Relaxed structures from a DFT study of HBr adsorbed on fluorinated wurtzite ZnO(0001), with 5.6 bridging F per nm²

They can include metastable forms and reference structures, such as a clean host or a free molecule. Learned potentials proposed many of the starting structures, and made any amorphous part.

A slab (BrF6H7O48Zn48), relaxed in r2SCAN+rVV10 with the first 54 atoms held:
110
Lattice="11.174 0 0 -5.587 9.677 0 0 0 28" pbc="T T F"
H 0.863 1.576 5
H 6.45 1.576 5
H 0.863 4.802 5
H 6.45 4.801 5
H 0.863 8.027 5
H 6.45 8.027 5
O 0.86 1.577 5.964
O 6.447 1.577 5.964
O 3.672 3.197 5.997
O 9.259 3.197 5.997
O 0.86 4.803 5.964
O 6.447 4.803 5.964
O -1.915 6.423 5.997
O 3.672 6.423 5.997
O 0.86 8.028 5.964
O 6.447 8.029 5.964
O -1.915 9.648 5.997
O 3.672 9.649 5.997
Zn 4.475 1.585 6.592
Zn 10.062 1.585 6.592
Zn 1.898 3.19 6.626
Zn 7.486 3.19 6.626
Zn -1.112 4.81 6.592
Zn 4.475 4.81 6.592
Zn -3.688 6.416 6.626
Zn 1.899 6.416 6.626
Zn -1.112 8.036 6.592
Zn 4.475 8.036 6.592
Zn -3.688 9.642 6.626
Zn 1.898 9.642 6.626
O 4.606 1.587 8.586
O 10.193 1.587 8.586
O 1.752 3.179 8.559
O 7.339 3.179 8.559
O -0.981 4.812 8.586
O 4.606 4.812 8.586
O 1.752 6.405 8.559
O 7.339 6.405 8.559
O -0.981 8.038 8.586
O 4.606 8.038 8.586
O -3.836 9.63 8.559
O 1.752 9.63 8.559
Zn 3.638 3.2 9.166
Zn 9.225 3.2 9.166
Zn -1.949 6.425 9.166
Zn 3.638 6.425 9.166
Zn -1.949 9.651 9.166
Zn 3.638 9.651 9.166
Zn 0.864 1.565 9.272
Zn 6.451 1.565 9.272
Zn 0.864 4.791 9.272
Zn 6.451 4.79 9.272
Zn 0.864 8.016 9.272
Zn 6.451 8.016 9.272
O 3.598 3.18 11.145
O 9.189 3.182 11.127
O -1.976 6.444 11.145
O 3.599 6.418 11.113
O 3.578 9.639 11.12
O 0.843 1.591 11.225
O 6.471 1.603 11.228
O 0.889 4.77 11.214
O 6.473 4.83 11.223
O 0.895 8.012 11.227
O 6.445 8.005 11.215
O -1.973 9.637 11.175
Zn 4.583 1.598 11.726
Zn -1.022 4.802 11.672
Zn 4.558 4.817 11.698
Zn 4.532 8.034 11.723
Zn 10.109 1.556 11.752
Zn -0.982 8.015 11.752
Zn -3.86 9.637 11.845
Zn 7.385 3.226 11.916
Zn 1.8 6.379 11.911
Zn 1.779 9.647 11.94
Zn 1.785 3.174 11.962
Zn 7.384 6.427 11.96
O -1.045 4.797 13.593
O 4.526 4.83 13.619
O 4.503 8.04 13.644
O 4.588 1.549 13.714
O 10.028 1.507 13.687
O -0.929 8.074 13.75
O -3.839 9.636 13.832
O 7.288 0.012 13.895
O 7.415 3.316 13.907
O 1.818 6.285 13.874
O 1.821 3.117 13.961
O -3.724 6.478 13.951
Zn -1.97 9.63 13.983
Zn 3.73 3.212 14.328
Zn 9.314 3.194 14.304
Zn -1.819 6.413 14.334
Zn 3.708 6.431 14.384
Zn 0.653 1.544 14.54
Zn 6.405 1.721 14.466
Zn 0.699 4.741 14.532
Zn 6.285 4.876 14.538
Zn 6.27 8.041 14.533
Zn 3.632 9.573 14.477
Zn 0.89 7.907 14.56
F -0.278 3.188 15.625
F 5.293 3.277 15.619
F -0.282 6.309 15.647
F 5.386 6.409 15.638
F 5.477 9.645 15.662
F 7.123 1.382 16.465
Br 2.504 8.193 16.523
H 7.434 0.476 16.606

A slab (BrF6H7O48Zn48), relaxed in r2SCAN+rVV10 with the first 54 atoms held:
110
Lattice="11.174 0 0 -5.587 9.677 0 0 0 28" pbc="T T F"
H 0.863 1.576 5
H 6.45 1.576 5
H 0.863 4.802 5
H 6.45 4.801 5
H 0.863 8.027 5
H 6.45 8.027 5
O 0.86 1.577 5.964
O 6.447 1.577 5.964
O 3.672 3.197 5.997
O 9.259 3.197 5.997
O 0.86 4.803 5.964
O 6.447 4.803 5.964
O -1.915 6.423 5.997
O 3.672 6.423 5.997
O 0.86 8.028 5.964
O 6.447 8.029 5.964
O -1.915 9.648 5.997
O 3.672 9.649 5.997
Zn 4.475 1.585 6.592
Zn 10.062 1.585 6.592
Zn 1.898 3.19 6.626
Zn 7.486 3.19 6.626
Zn -1.112 4.81 6.592
Zn 4.475 4.81 6.592
Zn -3.688 6.416 6.626
Zn 1.899 6.416 6.626
Zn -1.112 8.036 6.592
Zn 4.475 8.036 6.592
Zn -3.688 9.642 6.626
Zn 1.898 9.642 6.626
O 4.606 1.587 8.586
O 10.193 1.587 8.586
O 1.752 3.179 8.559
O 7.339 3.179 8.559
O -0.981 4.812 8.586
O 4.606 4.812 8.586
O 1.752 6.405 8.559
O 7.339 6.405 8.559
O -0.981 8.038 8.586
O 4.606 8.038 8.586
O -3.836 9.63 8.559
O 1.752 9.63 8.559
Zn 3.638 3.2 9.166
Zn 9.225 3.2 9.166
Zn -1.949 6.425 9.166
Zn 3.638 6.425 9.166
Zn -1.949 9.651 9.166
Zn 3.638 9.651 9.166
Zn 0.864 1.565 9.272
Zn 6.451 1.565 9.272
Zn 0.864 4.791 9.272
Zn 6.451 4.79 9.272
Zn 0.864 8.016 9.272
Zn 6.451 8.016 9.272
O 3.599 3.193 11.113
O 9.198 3.168 11.145
O -1.985 6.428 11.126
O 3.598 6.431 11.146
O -2.009 9.649 11.12
O 0.895 1.589 11.226
O 6.445 1.596 11.215
O 0.889 4.831 11.214
O 6.472 4.77 11.223
O 0.843 8.009 11.225
O 6.471 7.998 11.228
O 3.614 9.651 11.176
Zn 4.532 1.578 11.723
Zn -1.022 4.81 11.673
Zn 4.558 4.794 11.699
Zn 4.583 8.014 11.727
Zn 10.192 1.597 11.753
Zn -1.065 8.054 11.751
Zn 1.727 9.641 11.846
Zn 1.8 3.222 11.911
Zn 7.385 6.374 11.913
Zn -3.807 9.632 11.938
Zn 7.385 3.174 11.96
Zn 1.785 6.427 11.963
O 4.503 1.57 13.643
O -1.045 4.813 13.593
O 4.525 4.78 13.621
O -1.146 8.102 13.686
O 4.589 8.061 13.715
O 10.245 1.536 13.751
O 1.748 9.646 13.833
O 1.818 3.32 13.875
O 7.415 6.287 13.904
O -3.887 9.593 13.893
O 7.451 3.127 13.951
O 1.822 6.489 13.962
Zn 3.617 9.657 13.984
Zn -1.819 3.197 14.335
Zn -1.86 6.416 14.305
Zn 3.731 6.399 14.33
Zn 3.707 3.178 14.386
Zn 3.631 0.036 14.475
Zn 6.27 1.566 14.534
Zn 6.285 4.731 14.539
Zn 0.699 4.866 14.532
Zn 6.408 7.884 14.46
Zn 0.651 8.062 14.541
Zn 0.89 1.698 14.561
F 5.386 3.2 15.638
F -0.283 3.303 15.648
F 5.295 6.34 15.619
F -0.279 6.423 15.626
F -0.112 9.641 15.661
F -3.969 8.189 16.448
Br 2.498 1.41 16.523
H -3.683 9.101 16.599

A slab (BrF6H7O48Zn48), relaxed in r2SCAN+rVV10 with the first 54 atoms held:
110
Lattice="11.174 0 0 -5.587 9.677 0 0 0 28" pbc="T T F"
H 0.863 1.576 5
H 6.45 1.576 5
H 0.863 4.802 5
H 6.45 4.801 5
H 0.863 8.027 5
H 6.45 8.027 5
O 0.86 1.577 5.964
O 6.447 1.577 5.964
O 3.672 3.197 5.997
O 9.259 3.197 5.997
O 0.86 4.803 5.964
O 6.447 4.803 5.964
O -1.915 6.423 5.997
O 3.672 6.423 5.997
O 0.86 8.028 5.964
O 6.447 8.029 5.964
O -1.915 9.648 5.997
O 3.672 9.649 5.997
Zn 4.475 1.585 6.592
Zn 10.062 1.585 6.592
Zn 1.898 3.19 6.626
Zn 7.486 3.19 6.626
Zn -1.112 4.81 6.592
Zn 4.475 4.81 6.592
Zn -3.688 6.416 6.626
Zn 1.899 6.416 6.626
Zn -1.112 8.036 6.592
Zn 4.475 8.036 6.592
Zn -3.688 9.642 6.626
Zn 1.898 9.642 6.626
O 4.606 1.587 8.586
O 10.193 1.587 8.586
O 1.752 3.179 8.559
O 7.339 3.179 8.559
O -0.981 4.812 8.586
O 4.606 4.812 8.586
O 1.752 6.405 8.559
O 7.339 6.405 8.559
O -0.981 8.038 8.586
O 4.606 8.038 8.586
O -3.836 9.63 8.559
O 1.752 9.63 8.559
Zn 3.638 3.2 9.166
Zn 9.225 3.2 9.166
Zn -1.949 6.425 9.166
Zn 3.638 6.425 9.166
Zn -1.949 9.651 9.166
Zn 3.638 9.651 9.166
Zn 0.864 1.565 9.272
Zn 6.451 1.565 9.272
Zn 0.864 4.791 9.272
Zn 6.451 4.79 9.272
Zn 0.864 8.016 9.272
Zn 6.451 8.016 9.272
O 3.602 3.183 11.126
O 9.185 3.18 11.145
O -1.988 6.418 11.114
O 3.611 6.444 11.145
O -2.009 9.639 11.12
O 0.884 1.604 11.227
O 6.43 1.591 11.225
O 0.886 4.831 11.223
O 6.476 4.77 11.215
O 0.858 8.005 11.215
O 6.482 8.012 11.227
O 3.614 9.637 11.175
Zn 10.17 1.598 11.726
Zn -1.029 4.817 11.698
Zn 4.565 4.802 11.673
Zn -1.055 8.034 11.723
Zn 4.522 1.557 11.752
Zn 4.605 8.015 11.752
Zn 1.727 9.637 11.845
Zn 1.798 3.227 11.914
Zn 7.387 6.38 11.911
Zn -3.808 9.647 11.94
Zn 7.372 3.174 11.962
Zn 1.797 6.428 11.96
O -1.061 4.829 13.62
O 4.543 4.796 13.593
O -1.084 8.039 13.644
O 4.441 1.507 13.687
O 10.176 1.548 13.714
O 4.658 8.073 13.75
O 1.748 9.636 13.832
O 1.7 0.013 13.895
O 1.829 3.318 13.905
O 7.406 6.286 13.875
O 7.409 3.117 13.961
O 1.863 6.479 13.951
Zn 3.617 9.63 13.983
Zn 3.727 3.193 14.305
Zn 9.318 3.21 14.328
Zn 3.768 6.413 14.334
Zn -1.879 6.43 14.385
Zn 6.24 1.544 14.54
Zn 0.82 1.722 14.464
Zn 6.286 4.741 14.532
Zn 0.699 4.876 14.538
Zn 0.682 8.041 14.533
Zn -1.956 9.573 14.476
Zn 6.477 7.908 14.561
F 5.309 3.188 15.626
F -0.292 3.271 15.618
F 5.305 6.308 15.647
F -0.202 6.408 15.638
F -0.11 9.645 15.662
F 1.595 1.408 16.452
Br -3.087 8.198 16.525
H 1.884 0.496 16.602

A slab (BrF6H7O48Zn48), relaxed in r2SCAN+rVV10 with the first 54 atoms held:
110
Lattice="11.174 0 0 -5.587 9.677 0 0 0 28" pbc="T T F"
H 0.863 1.576 5
H 6.45 1.576 5
H 0.863 4.802 5
H 6.45 4.801 5
H 0.863 8.027 5
H 6.45 8.027 5
O 0.86 1.577 5.964
O 6.447 1.577 5.964
O 3.672 3.197 5.997
O 9.259 3.197 5.997
O 0.86 4.803 5.964
O 6.447 4.803 5.964
O -1.915 6.423 5.997
O 3.672 6.423 5.997
O 0.86 8.028 5.964
O 6.447 8.029 5.964
O -1.915 9.648 5.997
O 3.672 9.649 5.997
Zn 4.475 1.585 6.592
Zn 10.062 1.585 6.592
Zn 1.898 3.19 6.626
Zn 7.486 3.19 6.626
Zn -1.112 4.81 6.592
Zn 4.475 4.81 6.592
Zn -3.688 6.416 6.626
Zn 1.899 6.416 6.626
Zn -1.112 8.036 6.592
Zn 4.475 8.036 6.592
Zn -3.688 9.642 6.626
Zn 1.898 9.642 6.626
O 4.606 1.587 8.586
O 10.193 1.587 8.586
O 1.752 3.179 8.559
O 7.339 3.179 8.559
O -0.981 4.812 8.586
O 4.606 4.812 8.586
O 1.752 6.405 8.559
O 7.339 6.405 8.559
O -0.981 8.038 8.586
O 4.606 8.038 8.586
O -3.836 9.63 8.559
O 1.752 9.63 8.559
Zn 3.638 3.2 9.166
Zn 9.225 3.2 9.166
Zn -1.949 6.425 9.166
Zn 3.638 6.425 9.166
Zn -1.949 9.651 9.166
Zn 3.638 9.651 9.166
Zn 0.864 1.565 9.272
Zn 6.451 1.565 9.272
Zn 0.864 4.791 9.272
Zn 6.451 4.79 9.272
Zn 0.864 8.016 9.272
Zn 6.451 8.016 9.272
O 3.602 3.182 11.127
O 9.184 3.18 11.145
O -1.988 6.418 11.113
O 3.61 6.444 11.145
O -2.009 9.639 11.12
O 0.884 1.603 11.228
O 6.43 1.591 11.225
O 0.886 4.83 11.223
O 6.476 4.77 11.214
O 0.858 8.005 11.215
O 6.482 8.012 11.227
O 3.614 9.637 11.175
Zn 10.17 1.598 11.726
Zn -1.029 4.817 11.697
Zn 4.564 4.802 11.672
Zn -1.055 8.034 11.723
Zn 4.522 1.556 11.752
Zn 4.605 8.015 11.752
Zn 1.727 9.637 11.845
Zn 1.798 3.226 11.916
Zn 7.387 6.379 11.91
Zn -3.807 9.647 11.941
Zn 7.372 3.174 11.962
Zn 1.797 6.427 11.96
O -1.062 4.831 13.619
O 4.542 4.797 13.592
O -1.084 8.04 13.643
O 4.441 1.507 13.687
O 10.175 1.55 13.714
O 4.658 8.074 13.75
O 1.748 9.635 13.832
O 1.701 0.012 13.896
O 1.828 3.315 13.908
O 7.405 6.285 13.874
O 7.408 3.117 13.961
O 1.863 6.478 13.951
Zn 3.617 9.631 13.983
Zn 3.727 3.194 14.303
Zn 9.317 3.213 14.328
Zn 3.768 6.414 14.334
Zn -1.88 6.431 14.384
Zn 6.24 1.544 14.54
Zn 0.817 1.72 14.467
Zn 6.286 4.741 14.531
Zn 0.698 4.876 14.539
Zn 0.683 8.041 14.533
Zn -1.955 9.573 14.478
Zn 6.477 7.907 14.559
F 5.309 3.189 15.625
F -0.295 3.28 15.619
F 5.305 6.31 15.646
F -0.201 6.41 15.638
F -0.11 9.646 15.662
F 1.509 1.369 16.471
Br -3.081 8.191 16.523
H 1.83 0.466 16.607

A slab (BrF6H7O48Zn48), relaxed in r2SCAN+rVV10 with the first 54 atoms held:
110
Lattice="11.174 0 0 -5.587 9.677 0 0 0 28" pbc="T T F"
H 0.863 1.576 5
H 6.45 1.576 5
H 0.863 4.802 5
H 6.45 4.801 5
H 0.863 8.027 5
H 6.45 8.027 5
O 0.86 1.577 5.964
O 6.447 1.577 5.964
O 3.672 3.197 5.997
O 9.259 3.197 5.997
O 0.86 4.803 5.964
O 6.447 4.803 5.964
O -1.915 6.423 5.997
O 3.672 6.423 5.997
O 0.86 8.028 5.964
O 6.447 8.029 5.964
O -1.915 9.648 5.997
O 3.672 9.649 5.997
Zn 4.475 1.585 6.592
Zn 10.062 1.585 6.592
Zn 1.898 3.19 6.626
Zn 7.486 3.19 6.626
Zn -1.112 4.81 6.592
Zn 4.475 4.81 6.592
Zn -3.688 6.416 6.626
Zn 1.899 6.416 6.626
Zn -1.112 8.036 6.592
Zn 4.475 8.036 6.592
Zn -3.688 9.642 6.626
Zn 1.898 9.642 6.626
O 4.606 1.587 8.586
O 10.193 1.587 8.586
O 1.752 3.179 8.559
O 7.339 3.179 8.559
O -0.981 4.812 8.586
O 4.606 4.812 8.586
O 1.752 6.405 8.559
O 7.339 6.405 8.559
O -0.981 8.038 8.586
O 4.606 8.038 8.586
O -3.836 9.63 8.559
O 1.752 9.63 8.559
Zn 3.638 3.2 9.166
Zn 9.225 3.2 9.166
Zn -1.949 6.425 9.166
Zn 3.638 6.425 9.166
Zn -1.949 9.651 9.166
Zn 3.638 9.651 9.166
Zn 0.864 1.565 9.272
Zn 6.451 1.565 9.272
Zn 0.864 4.791 9.272
Zn 6.451 4.79 9.272
Zn 0.864 8.016 9.272
Zn 6.451 8.016 9.272
O 3.602 3.174 11.124
O 9.218 3.189 11.12
O -2.005 6.444 11.132
O 3.623 6.381 11.134
O -2 9.661 11.145
O 3.577 9.65 11.149
O 0.867 1.57 11.205
O 6.466 1.573 11.247
O 0.882 4.805 11.203
O 6.455 4.821 11.229
O 0.895 8.027 11.248
O 6.453 8.012 11.222
Zn 10.158 1.574 11.747
Zn -1.024 4.827 11.671
Zn -1.029 8.047 11.688
Zn 4.545 8.024 11.692
Zn 4.551 1.592 11.756
Zn 4.554 4.759 11.769
Zn 1.782 3.179 11.912
Zn 7.401 3.218 11.861
Zn 1.812 6.383 11.9
Zn -3.844 9.639 11.913
Zn 7.366 6.42 11.967
Zn 1.781 9.646 11.968
O -1.038 4.887 13.592
O 4.47 8.003 13.621
O -1.015 8.11 13.642
O 4.577 1.557 13.716
O 10.153 1.567 13.682
O 4.526 4.662 13.712
O 1.755 3.202 13.84
O 7.493 3.268 13.827
O 1.856 6.356 13.898
O -3.873 9.611 13.89
O 7.403 6.435 13.97
O 1.744 9.652 14.055
Zn -1.996 9.661 14.204
Zn -1.801 3.238 14.271
Zn 3.758 6.338 14.3
Zn -1.854 6.475 14.313
Zn 3.72 9.64 14.34
Zn 6.401 1.734 14.395
Zn 0.778 7.917 14.387
Zn 3.638 3.108 14.531
Zn 0.716 4.775 14.488
Zn 6.236 8.023 14.549
Zn 6.323 4.793 14.559
Zn 0.753 1.6 14.678
F -0.327 3.323 15.643
F 5.317 6.399 15.634
F -0.215 6.523 15.597
F 5.682 3.143 15.686
F 5.27 9.56 15.671
F -1.222 9.498 16.216
H 3.859 0.581 16.578
Br 2.573 2.114 16.619

A slab (BrF6H7O48Zn48), relaxed in r2SCAN+rVV10 with the first 54 atoms held:
110
Lattice="11.174 0 0 -5.587 9.677 0 0 0 28" pbc="T T F"
H 0.863 1.576 5
H 6.45 1.576 5
H 0.863 4.802 5
H 6.45 4.801 5
H 0.863 8.027 5
H 6.45 8.027 5
O 0.86 1.577 5.964
O 6.447 1.577 5.964
O 3.672 3.197 5.997
O 9.259 3.197 5.997
O 0.86 4.803 5.964
O 6.447 4.803 5.964
O -1.915 6.423 5.997
O 3.672 6.423 5.997
O 0.86 8.028 5.964
O 6.447 8.029 5.964
O -1.915 9.648 5.997
O 3.672 9.649 5.997
Zn 4.475 1.585 6.592
Zn 10.062 1.585 6.592
Zn 1.898 3.19 6.626
Zn 7.486 3.19 6.626
Zn -1.112 4.81 6.592
Zn 4.475 4.81 6.592
Zn -3.688 6.416 6.626
Zn 1.899 6.416 6.626
Zn -1.112 8.036 6.592
Zn 4.475 8.036 6.592
Zn -3.688 9.642 6.626
Zn 1.898 9.642 6.626
O 4.606 1.587 8.586
O 10.193 1.587 8.586
O 1.752 3.179 8.559
O 7.339 3.179 8.559
O -0.981 4.812 8.586
O 4.606 4.812 8.586
O 1.752 6.405 8.559
O 7.339 6.405 8.559
O -0.981 8.038 8.586
O 4.606 8.038 8.586
O -3.836 9.63 8.559
O 1.752 9.63 8.559
Zn 3.638 3.2 9.166
Zn 9.225 3.2 9.166
Zn -1.949 6.425 9.166
Zn 3.638 6.425 9.166
Zn -1.949 9.651 9.166
Zn 3.638 9.651 9.166
Zn 0.864 1.565 9.272
Zn 6.451 1.565 9.272
Zn 0.864 4.791 9.272
Zn 6.451 4.79 9.272
Zn 0.864 8.016 9.272
Zn 6.451 8.016 9.272
O 3.601 3.168 11.128
O 9.199 3.208 11.128
O 3.602 6.396 11.123
O -1.984 6.457 11.148
O -1.998 9.659 11.131
O 3.583 9.652 11.135
O 0.868 1.591 11.209
O 6.481 1.575 11.238
O 0.887 4.777 11.22
O 6.472 4.811 11.228
O 6.452 7.994 11.21
O 0.867 8.018 11.255
Zn 4.566 1.577 11.742
Zn 10.148 1.585 11.716
Zn -1.022 4.829 11.687
Zn 4.559 4.776 11.711
Zn 4.547 8.027 11.679
Zn -1.046 8.073 11.761
Zn 7.39 3.205 11.91
Zn 1.796 6.382 11.897
Zn -3.84 9.633 11.869
Zn 1.783 9.636 11.949
Zn 1.802 3.169 11.959
Zn 7.377 6.416 11.96
O 10.118 1.59 13.648
O 4.524 4.729 13.638
O -1.032 4.883 13.621
O 4.471 8.014 13.603
O 4.613 1.531 13.681
O -1.066 8.182 13.734
O -3.921 9.597 13.81
O 1.825 3.158 13.935
O 7.458 3.241 13.904
O 1.827 6.344 13.899
O 7.412 6.425 13.964
O 1.77 9.609 13.987
Zn -1.816 3.241 14.29
Zn 3.735 6.365 14.276
Zn -1.849 6.487 14.331
Zn 3.715 9.646 14.312
Zn 3.523 0.054 14.351
Zn 6.403 1.673 14.445
Zn 3.73 3.118 14.448
Zn 0.765 7.929 14.393
Zn 0.73 4.755 14.506
Zn 6.294 4.825 14.538
Zn 6.236 8.023 14.516
Zn 0.72 1.552 14.602
F -0.264 3.259 15.633
F 5.302 6.437 15.614
F -0.22 6.531 15.619
F 5.269 9.617 15.64
F 5.439 3.289 15.652
F 6.007 0.674 16.362
Br 2.991 1.145 16.524
H 5.121 0.958 16.612

A slab (BrF6H7O48Zn48), relaxed in r2SCAN+rVV10 with the first 54 atoms held:
110
Lattice="11.174 0 0 -5.587 9.677 0 0 0 28" pbc="T T F"
H 0.863 1.576 5
H 6.45 1.576 5
H 0.863 4.802 5
H 6.45 4.801 5
H 0.863 8.027 5
H 6.45 8.027 5
O 0.86 1.577 5.964
O 6.447 1.577 5.964
O 3.672 3.197 5.997
O 9.259 3.197 5.997
O 0.86 4.803 5.964
O 6.447 4.803 5.964
O -1.915 6.423 5.997
O 3.672 6.423 5.997
O 0.86 8.028 5.964
O 6.447 8.029 5.964
O -1.915 9.648 5.997
O 3.672 9.649 5.997
Zn 4.475 1.585 6.592
Zn 10.062 1.585 6.592
Zn 1.898 3.19 6.626
Zn 7.486 3.19 6.626
Zn -1.112 4.81 6.592
Zn 4.475 4.81 6.592
Zn -3.688 6.416 6.626
Zn 1.899 6.416 6.626
Zn -1.112 8.036 6.592
Zn 4.475 8.036 6.592
Zn -3.688 9.642 6.626
Zn 1.898 9.642 6.626
O 4.606 1.587 8.586
O 10.193 1.587 8.586
O 1.752 3.179 8.559
O 7.339 3.179 8.559
O -0.981 4.812 8.586
O 4.606 4.812 8.586
O 1.752 6.405 8.559
O 7.339 6.405 8.559
O -0.981 8.038 8.586
O 4.606 8.038 8.586
O -3.836 9.63 8.559
O 1.752 9.63 8.559
Zn 3.638 3.2 9.166
Zn 9.225 3.2 9.166
Zn -1.949 6.425 9.166
Zn 3.638 6.425 9.166
Zn -1.949 9.651 9.166
Zn 3.638 9.651 9.166
Zn 0.864 1.565 9.272
Zn 6.451 1.565 9.272
Zn 0.864 4.791 9.272
Zn 6.451 4.79 9.272
Zn 0.864 8.016 9.272
Zn 6.451 8.016 9.272
O 9.165 3.198 11.12
O -1.988 6.419 11.113
O 3.611 6.393 11.145
O -1.989 9.657 11.145
O 3.602 9.654 11.126
O 6.471 1.546 11.228
O 0.843 1.558 11.225
O 3.615 3.2 11.175
O 0.858 4.822 11.215
O 6.482 4.814 11.226
O 0.886 7.997 11.223
O 6.476 8.057 11.214
Zn 4.583 1.562 11.726
Zn -1.055 4.803 11.723
Zn -1.029 8.02 11.697
Zn 4.565 8.036 11.672
Zn 10.11 1.603 11.752
Zn 1.727 3.189 11.845
Zn 4.605 4.822 11.752
Zn 7.367 3.18 11.94
Zn 7.387 6.448 11.911
Zn 1.798 9.601 11.915
Zn 1.798 6.399 11.96
Zn -3.802 9.653 11.962
O -1.084 4.795 13.644
O -1.061 8.005 13.619
O 4.543 8.038 13.592
O 4.588 1.608 13.714
O 10.028 1.65 13.687
O 1.749 3.195 13.832
O 4.659 4.761 13.751
O 7.288 3.141 13.895
O -3.768 6.545 13.874
O 1.829 9.514 13.907
O 1.821 0.036 13.961
Zn 3.617 3.205 13.983
O 1.864 6.352 13.951
Zn 3.768 6.421 14.334
Zn -1.856 9.623 14.328
Zn 3.727 9.641 14.304
Zn -1.879 6.404 14.383
Zn 6.405 1.432 14.466
Zn 0.653 1.61 14.54
Zn 9.219 3.261 14.477
Zn 0.683 4.79 14.533
Zn 0.698 7.956 14.538
Zn 6.286 8.091 14.532
Zn 6.477 4.923 14.56
F -0.202 6.426 15.637
F 5.305 6.527 15.647
F -0.293 9.56 15.618
F 5.309 9.647 15.625
F -0.11 3.189 15.662
F 7.143 1.765 16.462
Br 8.088 4.637 16.524
H 7.446 2.673 16.605

A slab (BrF6H7O48Zn48), relaxed in r2SCAN+rVV10 with the first 54 atoms held:
110
Lattice="11.174 0 0 -5.587 9.677 0 0 0 28" pbc="T T F"
H 0.863 1.576 5
H 6.45 1.576 5
H 0.863 4.802 5
H 6.45 4.801 5
H 0.863 8.027 5
H 6.45 8.027 5
O 0.86 1.577 5.964
O 6.447 1.577 5.964
O 3.672 3.197 5.997
O 9.259 3.197 5.997
O 0.86 4.803 5.964
O 6.447 4.803 5.964
O -1.915 6.423 5.997
O 3.672 6.423 5.997
O 0.86 8.028 5.964
O 6.447 8.029 5.964
O -1.915 9.648 5.997
O 3.672 9.649 5.997
Zn 4.475 1.585 6.592
Zn 10.062 1.585 6.592
Zn 1.898 3.19 6.626
Zn 7.486 3.19 6.626
Zn -1.112 4.81 6.592
Zn 4.475 4.81 6.592
Zn -3.688 6.416 6.626
Zn 1.899 6.416 6.626
Zn -1.112 8.036 6.592
Zn 4.475 8.036 6.592
Zn -3.688 9.642 6.626
Zn 1.898 9.642 6.626
O 4.606 1.587 8.586
O 10.193 1.587 8.586
O 1.752 3.179 8.559
O 7.339 3.179 8.559
O -0.981 4.812 8.586
O 4.606 4.812 8.586
O 1.752 6.405 8.559
O 7.339 6.405 8.559
O -0.981 8.038 8.586
O 4.606 8.038 8.586
O -3.836 9.63 8.559
O 1.752 9.63 8.559
Zn 3.638 3.2 9.166
Zn 9.225 3.2 9.166
Zn -1.949 6.425 9.166
Zn 3.638 6.425 9.166
Zn -1.949 9.651 9.166
Zn 3.638 9.651 9.166
Zn 0.864 1.565 9.272
Zn 6.451 1.565 9.272
Zn 0.864 4.791 9.272
Zn 6.451 4.79 9.272
Zn 0.864 8.016 9.272
Zn 6.451 8.016 9.272
O 3.587 3.176 11.145
O 9.164 3.186 11.149
O 3.582 6.392 11.132
O -1.964 6.455 11.134
O 3.631 9.648 11.119
O -1.986 9.662 11.124
O 0.867 1.579 11.205
O 6.466 1.576 11.247
O 0.866 4.814 11.222
O 6.482 4.799 11.248
O 0.867 8.005 11.229
O 6.469 8.021 11.202
Zn 10.158 1.586 11.746
Zn -1.042 4.812 11.693
Zn 4.558 4.79 11.69
Zn 4.564 8.01 11.671
Zn 4.551 1.568 11.756
Zn -1.033 8.077 11.769
Zn 1.743 3.187 11.914
Zn 7.399 6.443 11.899
Zn -3.805 9.647 11.913
Zn 1.814 9.608 11.861
Zn 7.368 3.18 11.968
Zn 1.779 6.406 11.967
O 4.572 4.723 13.644
O -1.116 4.83 13.621
O 4.549 7.947 13.591
O 4.577 1.598 13.716
O 10.153 1.59 13.682
O -1.06 8.171 13.712
O -3.833 9.626 13.841
O 1.906 9.562 13.827
O 1.715 3.218 13.891
O -3.73 6.474 13.897
O 1.816 6.395 13.97
O 7.331 3.177 14.055
Zn 3.592 3.171 14.205
Zn 9.307 3.194 14.34
Zn 3.734 6.359 14.312
Zn -1.828 6.495 14.299
Zn 3.786 9.596 14.271
Zn 6.401 1.419 14.396
Zn 6.366 4.914 14.386
Zn 3.637 0.047 14.531
Zn 0.649 4.807 14.55
Zn 6.303 8.054 14.49
Zn 0.736 8.037 14.56
Zn 0.753 1.553 14.677
F 5.374 6.315 15.595
F -0.27 6.435 15.634
F 5.26 9.513 15.643
F 5.684 0.013 15.687
F -0.317 3.273 15.671
F 4.374 3.328 16.215
Br 2.576 1.04 16.619
H 3.869 2.566 16.577
